Computed values

crystal & space group & system & theory & remark & result \\
\hline
PdSe$_6$Cl$_2$ & #14 & - & r2SCAN+rVV10 & - & a 4.291 Å; b 8.493 Å; length of lattice vector c 12.96 Å \\
InGeI3 & Cmcm & Mn substituting for In, 1 in 6 & vdW-DF2 & doubtful: the moment doesn't fit the electron count, so bands are partly filled on this k-mesh & calculated largest gap near E$_F$ 1.185 eV; calculated gap between the highest occupied and lowest unoccupied levels 0.000 eV \\
Cd$_3$Mg$_2$Se$_2$Te$_3$ & #119 & (100) facet, 6.7 Å film & WC & doubtful: it includes the strain energy of another functional's geometry & γ$_{surf}$ 0.4 J/m² \\
ZnHg$_2$CdS$_4$ & #156 & - & MACE-MPA-0 (machine-learned potential) & - & volume 25 A^3/atom \\
2H-BaNiO3 & P63/mmc & Hf substituting for Ni, 1 in 6 & DD-r2SCANH & - & calculated largest gap near E$_F$ 3.590 eV; calculated gap between the highest occupied and lowest unoccupied levels 3.590 eV \\
VCoO$_4$ & #12 & (100) facet, 16.6 Å film & BEEF-vdW & - & electron affinity χ 7.6 eV \\
Pd$_3$Zr & #221 & neutral Zr vacancy ($\mathrm{V_{Zr}}$), 32-atom cell, Pd-rich & PBEsol & - & defect formation enthalpy ΔH$_f$ -0.1 eV \\
Ni2Zr3Ge4 & C2/m & neutral Ge vacancy (3-fold site), 27-atom cell & LDA & - & electronic density of states near the Fermi level (within about 0.4 eV) 0.556 states/eV per atom \\
Mg$_4$Ba$_4$SiGe$_3$ & #6 & - & PBEsol & - & ΔE$_f$ -0.5 eV per atom \\
Al$_3$InSbAs$_3$ & #1 & - & r²SCAN & - & CBM effective mass 0.14 m₀ \\
antiperovskite InNi$_3$N & - & substitutional Cd on the In site ($\mathrm{Cd_{In}}$), 1 in 8 & optB88-vdW & doubtful: it includes the strain energy of another functional's geometry & substitutional energy -0.1 eV \\
Au2Cu3 & - & (001) film, about 15 Å thick, with Pd for the outermost Au & r²SCAN & - & electronic density of states near the Fermi level (within about 0.2 eV) 0.347 states/eV per atom \\
SnGa$_4$In$_3$Ba$_2$ & #115 & - & HSE06 & - & electronic density of states near the Fermi level (within about 0.4 eV) 0.288 states/eV per atom \\
Co$_2$HfSc & #123 & (110) facet, 4.4 Å film & PBEsol+SOC & - & total magnetic moment per atom 0.0 μB/atom \\
AlGa$_2$InS$_6$ & #15 & (001) facet, 9.3 Å film & r²SCAN & - & γ$_{surf}$ 0.5 J/m² \\
Bi$_3$Y$_4$ & #220 & substitutional Sb on the Bi site ($\mathrm{Sb_{Bi}}$), 1 in 12 & PBEsol & - & substitutional energy -0.6 eV \\
Zr3Co2Cu & P4/mmm & - & r²SCAN & - & ΔE$_f$ -0.2 eV per atom \\
Sc$_5$Si$_6$ & #10 & substitutional Mg on the Sc site ($\mathrm{Mg_{Sc}}$) (site 2 of 3), 1 in 20 & r2SCAN+D3(BJ) & - & substitutional energy 2.1 eV \\
Ag$_2$BrCl$_3$ & #6 & - & rVV10 & - & ΔE$_f$ -0.5 eV per atom \\
Ag$_3$Sr$_5$ & #69 & neutral Sr vacancy ($\mathrm{V_{Sr}}$) (4-fold site), 32-atom cell & HSEsol & - & electronic density of states near the Fermi level (within about 0.4 eV) 0.600 states/eV per atom \\
NaSnF2Cl & P21/m & (010) surface, 9.9 Å film & HISS & - & VBM depth below vacuum 6.6 eV \\
Al$_4$PtCuTi$_2$ & #123 & - & r²SCAN & - & ΔE$_{mix}$ vs. P4/mmm TiCuAl$_2$ and P4/mmm TiPtAl$_2$ -32.21 meV per atom \\
AgGeAsO$_5$ & #15 & neutral O vacancy ($\mathrm{V_{O}}$) (site 2 of 3), 32-atom cell, from the pure elements & r2SCAN+rVV10 & - & defect formation enthalpy ΔH$_f$ 2.2 eV \\
Si$_4$C$_3$Ge & #25 & substitutional N on the C site ($\mathrm{N_{C}}$) (site 2 of 2), 16.7% N & PBEsol & - & electronic density of states near the Fermi level (within about 0.4 eV) 0.152 states/eV per atom \\
HgLi$_2$SiSe$_4$ & #121 & (100) facet, 14.3 Å film & HSE06 & - & γ$_{surf}$ 0.4 J/m² \\
Cu$_2$SrAsSb & #129 & substitutional Sn on the Sb site ($\mathrm{Sn_{Sb}}$), 1 in 8 & vdW-DF-C09 & doubtful: it includes the strain energy of another functional's geometry & substitutional energy 0.4 eV \\
LiNbO3-type SnZnO$_3$ & #161 & substitutional Mo on the Sn site ($\mathrm{Mo_{Sn}}$), 1 in 8 & PBEsol & - & total spin moment per cell 1.927 μB \\
Cd$_2$PbSTe$_2$ & #156 & neutral S vacancy ($\mathrm{V_{S}}$), 24-atom cell & DD-PBE0 & - & calculated largest gap near E$_F$ 0.865 eV; calculated gap between the highest occupied and lowest unoccupied levels 0.865 eV \\
K$_3$Cl$_2$I & #164 & - & HLE16 & - & CBM effective mass 0.53 m₀ \\
KCu2NbSe4 & Pm & Cd substituting for Cu (site 2 of 2), 1 in 8 & mBEEF & doubtful: it includes the strain energy of another functional's geometry & substitutional energy 1.1 eV \\
Ta6TiC7 & R-3m & N substituting for C (site 1 of 4), 3.57% N & PBEsol & - & electronic density of states near the Fermi level (within about 0.4 eV) 0.304 states/eV per atom \\
Ga$_4$NiTi$_5$ & #123 & (110) facet, 3.9 Å film & PBEsol & - & total magnetic moment per atom 0.4 μB/atom \\